First-principles data

| Compound | Space group | Method | Result |
|---|---|---|---|
| tetragonal MnFePt3Ni3 | P4mm, no. 99 | SevenNet-l3i5 (machine-learned potential) | elastic constant C44 73.86 GPa; Poisson's ratio from the Hill-averaged bulk and shear moduli 0.379; longitudinal wave velocity of the polycrystalline aggregate 5.137 km s⁻¹; polycrystalline transverse sound velocity 2.269 km s⁻¹; θD from the mean sound velocity 322.5 K |
| rhombohedral Li4AuCuSb2 | R3m, no. 160 | optB88-vdW | elastic constant C44 20.84 GPa |
| B1 GeC | - | DFT (PBE) | elastic constant C44 126.9 GPa; Poisson's ratio from the Hill-averaged bulk and shear moduli 0.232; longitudinal wave velocity of the polycrystalline aggregate 6.772 km s⁻¹; polycrystalline transverse sound velocity 4.003 km s⁻¹; θD from the mean sound velocity 601.1 K |
| K6SbBi | P-6m2 | PET-MAD-S 1.6 (machine-learned potential) | elastic constant C44 6.03 GPa |